Computed values

When a (11-21) GB in Ru is calculated with PET-MAD (a learned potential), the interfacial energy of the grain boundary is 0.68 J/m^2 and the excess free volume is 0.0357 angstrom.
We ran r2SCAN on a Σ9(221) grain boundary in Cu and found that its interfacial energy of the grain boundary is 0.867 J/m^2, its excess free volume is 0.297 angstrom and its resistance-area product is 0.254 fΩ m².